beta-silicon nitride (P6_3/m), Rh interstitial, charge -3, atom: N with 4 Si at 1.79 to 1.93 Å, 2.8 Å from the defect
functional: r²SCAN ΔSCF
remark: such values missed their lab check; metastable, as the same atoms form a lower defect
nitrogen 1s core-electron binding energy minus its value at the same site in the defect-free lattice: -3.13 eV
N 1s core-level binding energy shift relative to the average over N sites in the perfect crystal: -3.03 eV
initial-state contribution to the N 1s core-level shift relative to the same site in the perfect crystal: -2.43 eV
final-state contribution to the N 1s core-level shift relative to the same site in the perfect crystal: -0.70 eV

bare C54-TiSi2(001), N atom (bonded to 2 Si and 2 Ti of the surface) of reacted Co(CO)3(NO) (split into C3CoO3 (on Si and Ti), N (on Si and Ti) and O (on Si and Ti)), coverage 0.64 per nm²
functional: RPBE ΔSCF on r²SCAN+rVV10 geometries
remark: not checked against measurements; the thin slab distorts; the surface is metastable, as it has a lower form; other products may be lower
N 1s CLS with the bare substrate's work function added, vs. gaseous Co(CO)3(NO) (N site bonded to O and Co): -7.74 eV

hydroxylated (-111) surface of monoclinic HfO2 (2.3 terminal OH/nm², 2.3 bridging OH/nm², 2.3 H2O/nm²), N atom (bonded to 2 H and C, and to Hf of the surface; donating an H bond to O) of intact adsorbed aniline, adsorbate coverage of 0.76 per nm²
functional: r²SCAN ΔSCF on r²SCAN+rVV10 geometries
remark: not checked against measurements
N 1s core-electron binding energy shift ΔCEBE relative to N with 2 H and C as bonded neighbours in aniline vapour: -0.28 eV
initial-state part of the N 1s shift (relative to N bonded to 2 H and C in gaseous aniline): 1.10 eV
final-state (screening) part of the N 1s shift (relative to N bonded to 2 H and C in gaseous aniline): -1.38 eV

clean m-ZrO2(-111), N atom (bonded to N and O) of intact adsorbed N2O, adsorbate coverage of 0.75 per nm²
functional: PBEsol ΔSCF on r²SCAN+rVV10 geometries
remark: not checked against measurements; less sure, as electrons probably drifted into a level that the hole pulls down
core-level N 1s binding-energy shift (relative to N bonded to N and O in gaseous N2O): -1.73 eV

dehydrated a-SiO2 surface carrying free OH groups (1.4 per nm²) alongside strained, exposed Si atoms, N atom (bonded to 2 C and Si, and to Si of the surface) of intact adsorbed SiH2(NEt2)2, adsorbate coverage of 0.69 per nm²
functional: PBEsol ΔSCF on r²SCAN+rVV10 geometries
remark: not checked against measurements; one small patch, and a learned potential made the glass; the surface is metastable, as it has a lower form; at best metastable, as a reacted form is lower
core-level N 1s binding-energy shift relative to N bonded to 2 C and Si in gaseous SiH2(NEt2)2: 2.21 eV

bare GaAs(110), N atom (bonded to 2 C and Hf; one of 2 alike) of intact adsorbed HfCp(NMe2)3, coverage 0.74 per nm²
functional: HSE06 ΔSCF on r²SCAN+rVV10 geometries
remark: not checked against measurements
N 1s core-level shift (CLS) vs. N bonded to 2 C and Hf in gas-phase CpHf(NMe2)3, averaged over 3 such atoms: 0.24 eV

hydroxylated α-Al2O3(0001) surface with 15.3 bridging OH groups per nm², N atom (in a molecule with no bond to the surface; bonded to 2 C and Si; accepting an H bond from O) of intact adsorbed SiMe3(NMe2), adsorbate coverage of 0.73 per nm²
functional: HSE06 ΔSCF on r²SCAN+rVV10 geometries
remark: not checked against measurements
N 1s binding energy shift vs. N bound to 2 C and Si in gas-phase DMATMS: -0.50 eV

(2×2)-O_hcp/Ru(0001) at θ_O = 0.25, N atom (bonded to 2 C and Hf, and to Ru of the surface) of intact adsorbed HfCp(NMe2)3, adsorbate coverage of 0.99 per nm²
functional: r²SCAN ΔSCF on r²SCAN+rVV10 geometries
remark: not checked against measurements
core-level N 1s binding-energy shift (relative to N bonded to 2 C and Hf in gaseous HfCp(NMe2)3, a mean over 3 such atoms, after adding the adsorbate-free surface's work function): 0.35 eV
initial-state part of the N 1s shift (relative to N bonded to 2 C and Hf in gaseous HfCp(NMe2)3, a mean over 3 such atoms, after adding the adsorbate-free surface's work function): 2.73 eV
final-state (screening) part of the N 1s shift (relative to N bonded to 2 C and Hf in gaseous HfCp(NMe2)3, a mean over 3 such atoms, after adding the adsorbate-free surface's work function): -2.38 eV

wurtzite gallium nitride (P6_3mc), pair made of Al replacing Ga and F replacing N, charge 0, atom: N with 1 Al at 1.85 Å and 3 Ga at 1.95 to 1.97 Å, 1.9 Å from the defect
functional: PBEsol ΔSCF on r²SCAN geometries
remark: such values missed their lab check
N 1s core-level shift relative to the perfect crystal: 0.03 eV

bare Si(100), with buckled dimers (p(2×2)), N atom (in C4H10N; bonded to 2 C, and to Si of the surface) of reacted Ta(NtBu)(NEt2)3 (split into C12H29N3Ta (on Si) and C4H10N (on Si)), coverage 0.42 per nm²
functional: PBEsol ΔSCF on r²SCAN+rVV10 geometries
remark: not checked against measurements; other products may be lower
N 1s core-level shift relative to N bonded to 2 C and Ta in gas-phase Ta(NtBu)(NEt2)3: -0.16 eV

clean TiN(100), N atom (in C4H10N; bonded to 2 C, and to Ti of the surface) of the adsorbed product of the step SiH2(NEt2)2 → SiH2(NEt2)* + NEt2*, adsorbate coverage of 0.86 per nm²
functional: RPBE ΔSCF on r²SCAN+rVV10 geometries
remark: not checked against measurements; the program warned about the relaxation's electronic state; the product may have lower forms; the hole is probably overscreened in this small cell
core-level N 1s binding-energy shift (relative to N bonded to 2 C and Si in gaseous SiH2(NEt2)2, after adding the adsorbate-free surface's work function): -3.05 eV

Si4O5N2 on Si(001), N atom (bonded to 3 Si at 1.72 to 1.76 Å; 3.4 Å from the defect's centre; 3.9 Å into the amorphous Si4O5N2 from the interface) at an N dangling bond (backed by two Si) with added F (charge 0; 3.7 Å into the amorphous Si4O5N2 from the interface) in a stack
functional: PBEsol ΔSCF on HSE06 geometries
remark: atoms' shifts narrowly missed their lab check; one small model of the interface
core-level shift (CLS) of N 1s from its mean binding energy inside the pristine (defect-free) amorphous Si4O5N2: 0.12 eV
initial-state contribution to the N 1s core-level shift relative to the mean line position inside defect-free amorphous Si4O5N2: 0.34 eV
screening contribution to the N 1s binding-energy shift with respect to the average inside the a-Si4O5N2 without the defect: -0.22 eV